| crystal | case | method | remark | energy barrier for hopping into an adjacent Ta vacancy [eV] |
|---|---|---|---|---|
| substitutional Zn on the Ta site in amorphous TaB<sub>2</sub> | mean across local environments, one per site | PBEsol on r2SCAN geometries | not checked against measurements; a learned potential made the glass; some hops end in hardly any well; only 2 sites gave a value; sites were chosen for an easy hop of the host's atom | 0.30 |
| substitutional Ge on the Ta site in amorphous Ta<sub>50</sub>N<sub>32</sub>O<sub>18</sub> | mean across local environments, one per site | r2SCAN | not checked against measurements; a learned potential made the glass; some hops end in hardly any well; sites were chosen for an easy hop of the host's atom | 2.04 |